Within DFT (PBEsol), Ni48Al12O40 in the amorphous state (melt-quenched, spin-polarised run started ferromagnetic) (remark: its elements have begun to separate, so it may depend on the cell's size; a learned potential made the glass) is found to have a closest Al···Al contact of 2.64 angstrom, a minimum Al–O nearest-neighbour separation of 1.70 angstrom, a minimum Al–Ni nearest-neighbour separation of 2.45 angstrom, a closest O···O contact of 2.36 angstrom, a minimum O–Ni nearest-neighbour separation of 1.75 angstrom and a closest Ni···Ni contact of 2.23 angstrom.